{"compound": "InAl3As4", "space_group": "P-43m", "system": "Er on In's site, an ordered alloy, in the growth that favours it most, with chemical potentials relative to the elements of -2.74 eV for Er and 0 eV for In", "method": "r²SCAN with HSE06 band edges", "remark": "the guest's 4f shell is frozen; not checked against measurements", "E_f(q = 0, EF = E_VBM) [eV]": 1.90, "defect formation energy at mid-gap [eV]": 1.90}
{"compound": "ordered Ga0.25Al0.75P", "space_group": "P-43m", "system": "Zn dopant on an Al site (Zn_{Al}), an ordered alloy, in the growth that favours it most, with chemical potentials relative to the elements of -0.2 eV for Zn and -1.1 eV for Al", "method": "r²SCAN with HSE06 band edges", "remark": "not checked against measurements", "E_f(q = -1, EF = E_VBM) [eV]": 1.39, "defect formation energy at mid-gap [eV]": 0.23}
{"compound": "α-diantimony tritelluride", "system": "interstitial Pt (Pt_{i}), in the growth that favours it most, with chemical potentials relative to the elements of -1.14 eV for Pt", "method": "r²SCAN+rVV10 with HSE06 band edges", "remark": "an unsure finite-size correction; a lower state may be missing; not checked against measurements", "E_f(q = +2, EF = E_VBM) [eV]": 2.12, "E_f(q = 0, EF = E_VBM) [eV]": 1.72, "defect formation energy at mid-gap [eV]": 1.72}
{"compound": "diarsenic triselenide (As2Se3)", "space_group": "C2/m", "system": "interstitial Mn (Mn_{i}), in the growth that favours it most, with chemical potentials relative to the elements of -1.78 eV for Mn", "method": "r²SCAN+rVV10 with HSE06 band edges", "remark": "a lower state may be missing; the defect may not keep this charge in a larger cell; not checked against measurements", "E_f(q = -3, EF = E_VBM) [eV]": 5.42}